Computed values

PtS2 [P-3m1], on the lattice of NiS2 by BEEF-vdW -> modulus of rigidity (Hill average) 44.38 GPa, modulus of elasticity (Hill average) 115.1 GPa, elastic constant C11 255.7 GPa, elastic constant C12 106.2 GPa, elastic constant C13 73.63 GPa, elastic constant C33 68.25 GPa